Formula & Space group & Case & Functional & Remark & Result \\
\hline
cubic LiO$_2$ & Pa$\bar{3}$ & (001) surface plane, 9.6 Å film & HSE06 & doubtful: the cells may be in different spin or electronic states, so their differences needn't come from the stated change & computed electronic band gap 1.78 eV \\
Sc3Ir2Cu & P4/mmm & - & HSE03+SOC & - & computed electronic band gap 0.00 eV \\
orthorhombic V$_2$P & Pnma & vanadium-site Mo (13-fold site), 1 in 16 & HSE06 & - & electronic DOS in a window of about ±0.4 eV centered on the Fermi energy 0.545 states/eV per atom \\
epsilon-Fe & - & substitutional Ru atom, 1 in 36 & PBEsol & doubtful & length of lattice vector a 2.438 Å; lattice parameter c 3.865 Å; average nearest-neighbor distance at the 12-coordinate dopant site 2.447 Å \\
rhombohedral ordered Cd$_{0.6}$Zn$_{0.4}$Se$_{0.2}$Te$_{0.8}$ & R3m & (11$\bar{2}$0) surface plane, 8.8 Å film & rev-vdW-DF2 & - & electron affinity 3.91 eV \\
orthorhombic Y$_2$AgSe & Cmcm & (110) surface plane, 3.9 Å film & optPBE-vdW & doubtful: it includes the strain energy of another functional's geometry & γ$_{surf}$ 1.15 J m⁻² \\
orthorhombic ordered W$_{1.5}$Mo$_{1.5}$Al & Pmm2 & - & PET-OMAD-S (machine-learned potential) & - & volume per atom 15.0 Å³ per atom \\
rhombohedral YRhAl$_4$Ge$_2$ & R$\bar{3}$m & neutral Al antisite on the Ge site, 32-atom cell & r2SCAN & - & avg. 1NN radial relaxation around the defect (+ outward, − inward) 0.017 Å; max. displacement of host atoms 0.028 Å \\